Calculated properties

| compound | symmetry | method | remark | calculated E$_g$ [eV] |
|---|---|---|---|---|
| In$_{31}$SbO$_{48}$ | No. 146 | r²SCANh | - | 1.1 |
| Mg3CdSe4 | I-42m | G0W0 with spin-orbit coupling | - | 3.7 |
| (NH$_4$)$_7$SbH$_4$(TeBr$_6$)$_4$ | No. 215 | HSE06+D3 | - | 2.4 |
| GeSb$_4$Se$_8$ | No. 216 | HSE06 | - | 0.9 |
| FeGa$_2$F$_9$ | No. 164 | HSE06 | - | 5.4 |
| indium monoiodide | No. 63 | HSE06 | - | 1.4 |
| Bi$_3$SbSe$_6$ | No. 166 | r²SCAN+rVV10 | without spin-orbit coupling | 0.4 |
| Al15RhGe16O48 | P312 | r²SCAN | - | 2.9 |